compound, space group, method, electronic density of states near the Fermi level (within about 0.4 eV) [states/eV per atom], spin polarisation of the electronic states near the Fermi level [%], largest local magnetic moment (spin contribution) [μ_B], ΔE_mix vs. I4/mmm FeCu2Al4 and I4/mmm FeCu2In4 [meV per atom]
Fe2Cu4Al5In3, "C2, monoclinic", GGA-PBEsol, 0.544, -17.96, 0.383, 50.49